| Compound | Space group | Case | Method | Remark | Result |
|---|---|---|---|---|---|
| 3C-carborundum | F-43m, cubic | antimony substitutional on silicon, q = +1, n_def = 1 × 10²⁰ cm⁻³, no scattering by free carriers | r2SCAN + T-matrix and Boltzmann transport | this method missed its lab check on dopants that give free carriers; the defect's scattering is probably a little low | mean phonon-defect scattering rate from the force-constant change alone (2 THz) 0.011 ns⁻¹; mean phonon-defect scattering rate from the force-constant change alone (3 THz) 0.080 ns⁻¹; mean phonon-defect scattering rate from the force-constant change alone (4 THz) 0.37 ns⁻¹; mean phonon-defect scattering rate from the force-constant change alone (6 THz) 3.7 ns⁻¹; mean phonon-defect scattering rate from the force-constant change alone (8 THz) 29 ns⁻¹; mean phonon-defect scattering rate from the force-constant change alone (12 THz) 18 ns⁻¹ |
| IGZO (ZnInGaO₄) | R3m, rhombohedral | tantalum substitutional on zinc, ordered structure, +3 charge state, defect concentration 1×10²⁰ cm⁻³, electron-phonon scattering neglected | PBEsol (partly with r2SCAN force constants) + T-matrix and Boltzmann transport | the same calculation in r2SCAN missed its lab check on dopants that give free carriers; the defect's scattering is probably a little low; the real, disordered material conducts heat much less well | mean phonon-defect scattering rate from the force-constant change alone (0.5 THz) 0.084 ns⁻¹; mean phonon-defect scattering rate from the force-constant change alone (1 THz) 1.5 ns⁻¹; mean phonon-defect scattering rate from the force-constant change alone (1.5 THz) 12 ns⁻¹; mean phonon-defect scattering rate from the force-constant change alone (2 THz) 170 ns⁻¹; mean phonon-defect scattering rate from the force-constant change alone (3 THz) 50 ns⁻¹; mean phonon-defect scattering rate from the force-constant change alone (4 THz) 90 ns⁻¹ |
| wurtzite aluminium nitride | P6₃mc, hexagonal | boron substitutional on nitrogen, q = +4, B relaxed off-site to a vacancy–interstitial-like geometry, no electron–phonon scattering, defect density 1e20 cm⁻³ | r2SCAN + T-matrix and Boltzmann transport | this method missed its lab check on dopants that give free carriers; the defect's scattering is probably a little low | mean phonon-defect scattering rate from the force-constant change alone (2 THz) 1.7 ns⁻¹; mean phonon-defect scattering rate from the force-constant change alone (3 THz) 11 ns⁻¹; mean phonon-defect scattering rate from the force-constant change alone (4 THz) 91 ns⁻¹; mean phonon-defect scattering rate from the force-constant change alone (6 THz) 270 ns⁻¹; mean phonon-defect scattering rate from the force-constant change alone (8 THz) 260 ns⁻¹; mean phonon-defect scattering rate from the force-constant change alone (12 THz) 250 ns⁻¹ |
| β-gallium sesquioxide | - | zinc substitutional on gallium, tetrahedral Ga position, defect charge -1, defect conc. 1E20/cm³, carrier–phonon scattering omitted | PBEsol (partly with r2SCAN force constants) + T-matrix and Boltzmann transport | the same calculation in r2SCAN missed its lab check on dopants that give free carriers; the defect's scattering is probably a little low; the longest shear waves are probably too slow | mean phonon-defect scattering rate from the force-constant change alone (1 THz) 0.11 ns⁻¹ |